{"compound": "tetragonal CaZrIr2", "space_group": "P4/mmm, no. 123", "system": "iridium-193 Mössbauer spectra", "method": "r2SCAN", "quadrupole splitting (Ir) [mm/s]": 1.15, "field gradient Vzz (Ir) [×10²¹ V/m²]": 7.47, "field gradient's asymmetry (Ir)": 0.00}
{"compound": "IrPdZn4", "space_group": "C2/m", "system": "193Ir Mössbauer spectrum", "method": "r2SCAN", "quadrupole splitting (Ir) [mm/s]": -3.55, "field gradient Vzz (Ir) [×10²¹ V/m²]": -22.0, "field gradient's asymmetry (Ir)": 0.52}
{"compound": "orthorhombic MgAu2Zn5", "space_group": "Immm, no. 71", "system": "gold-197 Mössbauer spectra", "method": "r2SCAN", "quadrupole splitting (Au) [mm/s]": 1.09, "field gradient Vzz (Au) [×10²¹ V/m²]": 10.0, "field gradient's asymmetry (Au)": 0.37}
{"compound": "tetragonal CaScAuZn", "space_group": "P4mm, no. 99", "system": "gold-197 Mössbauer spectra", "method": "r2SCAN", "quadrupole splitting (Au) [mm/s]": -1.50, "field gradient Vzz (Au) [×10²¹ V/m²]": -14.1, "field gradient's asymmetry (Au)": 0.00}